{"formula": "delta-ZnAu2(CN)4", "xc": "r2SCAN shifted to the HSE06 gap", "zero-frequency electronic refractive index": 1.89, "electronic dielectric constant": 3.56, "n(589 nm)": 1.96, "optical anisotropy Δn in the long-wavelength limit": 0.159, "double refraction for 589 nm light": 0.144, "V_d": 16}
{"formula": "GeSiSe3", "sg": "C2/m", "xc": "r2SCAN+rVV10 shifted to the HSE06 gap", "zero-frequency electronic refractive index": 2.76, "electronic dielectric constant": 7.62, "n(589 nm)": 3.03, "optical anisotropy Δn in the long-wavelength limit": 0.107, "double refraction for 589 nm light": 0.159, "energy at which direct absorption first reaches 1 per micrometre [eV]": 2.43}
{"formula": "Cs2KPuI6", "sg": "Fm-3m, no. 225", "xc": "r2SCAN+rVV10 shifted to the HSE06 gap", "zero-frequency electronic refractive index": 1.74, "electronic dielectric constant": 3.02, "n(589 nm)": 1.77, "V_d": 30, "energy at which direct absorption first reaches 1 per micrometre [eV]": 4.16, "calculated blueshift of the absorption onset from the bandgap [eV]": 1.06}
{"formula": "C13H20BrNO4", "sg": "P-1", "xc": "r2SCAN+rVV10 shifted to the HSE06 gap", "zero-frequency electronic refractive index": 1.64, "electronic dielectric constant": 2.69, "n(589 nm)": 1.66, "optical anisotropy Δn in the long-wavelength limit": 0.158, "double refraction for 589 nm light": 0.172, "V_d": 45}
{"formula": "K2Hf2O5", "sg": "Pnna", "xc": "r2SCAN shifted to the HSE06 gap", "zero-frequency electronic refractive index": 1.84, "electronic dielectric constant": 3.37, "n(589 nm)": 1.86, "optical anisotropy Δn in the long-wavelength limit": 0.028, "double refraction for 589 nm light": 0.031, "V_d": 46}
{"formula": "Rb5NaAs2", "sg": "P63/mmc", "xc": "r2SCAN+rVV10 shifted to the HSE06 gap", "zero-frequency electronic refractive index": 2.67, "electronic dielectric constant": 7.10, "n(589 nm)": 2.47, "optical anisotropy Δn in the long-wavelength limit": 0.264, "double refraction for 589 nm light": 0.137, "energy at which direct absorption first reaches 1 per micrometre [eV]": 0.70}
{"formula": "CsPuNbO6", "sg": "Imma, no. 74", "xc": "r2SCAN shifted to the HSE06 gap", "zero-frequency electronic refractive index": 2.20, "electronic dielectric constant": 4.85, "n(589 nm)": 2.38, "optical anisotropy Δn in the long-wavelength limit": 0.039, "double refraction for 589 nm light": 0.169, "energy at which direct absorption first reaches 1 per micrometre [eV]": 2.28}
{"formula": "Li2AgZrF8", "sg": "I-4, no. 82", "xc": "r2SCAN shifted to the HSE06 gap", "zero-frequency electronic refractive index": 1.63, "electronic dielectric constant": 2.66, "n(589 nm)": 1.70, "optical anisotropy Δn in the long-wavelength limit": 0.026, "double refraction for 589 nm light": 0.024, "energy at which direct absorption first reaches 1 per micrometre [eV]": 2.70}
{"formula": "Ag2TiTe3", "sg": "C2/m, no. 12", "xc": "r2SCAN+rVV10 shifted to the HSE06 gap", "zero-frequency electronic refractive index": 3.99, "electronic dielectric constant": 15.9, "n(589 nm)": 3.83, "optical anisotropy Δn in the long-wavelength limit": 0.497, "double refraction for 589 nm light": 1.281, "energy at which direct absorption first reaches 1 per micrometre [eV]": 0.88}
{"formula": "Rb3IrF6", "sg": "C2/m, no. 12", "xc": "r2SCAN shifted to the HSE06 gap", "zero-frequency electronic refractive index": 1.51, "electronic dielectric constant": 2.27, "n(589 nm)": 1.52, "optical anisotropy Δn in the long-wavelength limit": 0.007, "double refraction for 589 nm light": 0.007, "V_d": 76}
{"formula": "FrBi2Cl7", "sg": "Cmmm, no. 65", "xc": "r2SCAN+rVV10 shifted to the HSE06 gap", "zero-frequency electronic refractive index": 2.10, "electronic dielectric constant": 4.41, "n(589 nm)": 2.24, "optical anisotropy Δn in the long-wavelength limit": 0.103, "double refraction for 589 nm light": 0.216, "V_d": 8.3}
{"formula": "C22H24CdCl2N8O2S2", "sg": "P-1, no. 2", "xc": "r2SCAN+rVV10 shifted to the HSE06 gap", "zero-frequency electronic refractive index": 1.83, "electronic dielectric constant": 3.36, "n(589 nm)": 1.89, "optical anisotropy Δn in the long-wavelength limit": 0.408, "double refraction for 589 nm light": 0.479, "V_d": 20}